Calculated properties

Task: estimate the transition-state theory on r²SCAN+rVV10 (no better than guessing on published processes) result for the initial uptake of HfCl4 after the inhibitor benzotriazole (100 Pa; a layer with a one-molecule gap in each cell wherever it stays) on bare W(110) versus amorphous SiO2 with 4.1 OH per nm² (precursor at 10 Pa) (remark: this method missed its lab check on sticking probabilities; first steps on ideal surfaces, not a film's selectivity; one patch of a glass that a learned potential made; the slab has a lower form; this approach missed its lab check on selectivity; uptake on SiO2 may be too low; uptake on W(110) may be too high).
Answer: lg of the substrate-to-substrate uptake rate ratio, W(110) divided by SiO2, T = 150 °C 0.0 and lg of the substrate-to-substrate uptake rate ratio, W(110) divided by SiO2, T = 350 °C 2.1